DFT results

DFT (PBEsol) predicts that Ta replacing Sn in Cu3Sn (#194) (1 out of 6) has a near-Fermi-level density of states (DOS, window half-width ≈ 0.4 eV) of 0.324 states/eV per atom.
HISS gives Si replacing Ge (site 2 of 2) in SrGe3 (#139) (1 out of 24) a near-Fermi-level density of states (DOS, window half-width ≈ 0.4 eV) of 0.305 states/eV per atom.
hybrid DFT (HSE06) predicts that Ga replacing Si (9-fold site) in ScRh3Si7 (#167) (1 out of 28) has a near-Fermi-level density of states (DOS, window half-width ≈ 0.4 eV) of 0.062 states/eV per atom.
DFT (r2SCAN) gives neutral O at an interstitial site in Mg7In2 (#162) (simulation box of 27 atoms) a near-Fermi-level density of states (DOS, window half-width ≈ 0.4 eV) of 0.362 states/eV per atom.